Simulation summary

GGA-PBE gives GeSi3O8 (Cmmm) (+2.4% biaxial strain in the (001) plane, other dimensions held) an electron effective mass m* of 0.37 mₑ.
PBEsol+D3 predicts that CdSSeZn (#156) (under biaxial strain of +1.5% in the (0001) plane) has an electron effective mass m* of 0.10 mₑ.
GGA-PBE gives Al₂I₂P₂Zn (#1) an electron effective mass m* of 0.39 mₑ.
r²SCAN gives a 2D sheet of IPZr (strained +2% along both in-plane axes) an electron effective mass m* of 0.67 mₑ.
LDA predicts that Co₂MgO₄ (#59) has an electron effective mass m* of 0.93 mₑ.
Measurements on unstrained O2Ti (anatase, I41/amd) find an electron mass of 1 m_e (smallest effective mass, slightly oxygen-deficient). GFN1-xTB (tight binding) predicts that O₂Ti (#152) (+1% axial strain in the [0001] direction) has an electron effective mass m* of 2.08 mₑ.
LDA predicts that O₃SiZn (#155) (uniaxial ε_[0001] = +3.6%, ε⊥ = 0) has an electron effective mass m* of 0.32 mₑ.
GGA-PBE gives ordered Mg₀.₂Zn₀.₈O (#160) an electron effective mass m* of 0.17 mₑ.